Simulation summary

At the GGA-PBE level, Lu4AlNbO10 in Cc shows a shortest bond length from Nb to its first coordination sphere of 1.837 Å and a maximum distance from Nb to its first-shell neighbors of 1.866 Å.

At the GGA-PBE level, WNbVSi6 in P2 shows a shortest bond length from Nb to its first coordination sphere of 2.583 Å and a maximum distance from Nb to its first-shell neighbors of 2.740 Å.

At the GGA-PBE level, Hf3Nb3C5 in Cm shows a shortest bond length from Nb to its first coordination sphere of 2.105 Å and a maximum distance from Nb to its first-shell neighbors of 2.319 Å.

According to GGA-PBEsol, Nb2W5 in C2/m has a shortest bond length from Nb to its first coordination sphere of 2.751 Å and a maximum distance from Nb to its first-shell neighbors of 2.775 Å.